According to transition-state theory on optB88-vdW//r2SCAN+rVV10 (no better than guessing on published processes), the initial uptake of AsH3 with no inhibitor on Si0.5Ge0.5(100)-(2×1), with one Cl on each dimer atom versus amorphous SiO2 with 4.1 OH per nm² (gas-phase precursor at a pressure of 10 Pa) (remark: r2SCAN+rVV10 missed its lab check on sticking probabilities; first steps on ideal surfaces, not a film's selectivity; one patch of a glass that a learned potential made; the limits are for a further step that takes 1 s or no time; the slab has a lower form; this approach missed its lab check on selectivity) has a lower limit of log10 of the uptake rate on Cl-terminated SiGe over that on SiO2 (400 °C) of 6.5, a lower limit of log10 of the uptake rate on Cl-terminated SiGe over that on SiO2 (500 °C) of 5.6, a lower limit of log10 of the uptake rate on Cl-terminated SiGe over that on SiO2 (600 °C) of 4.9, a upper limit of log10 of the uptake rate on Cl-terminated SiGe over that on SiO2 (400 °C) of 8.4, a upper limit of log10 of the uptake rate on Cl-terminated SiGe over that on SiO2 (500 °C) of 7.3 and a upper limit of log10 of the uptake rate on Cl-terminated SiGe over that on SiO2 (600 °C) of 6.4.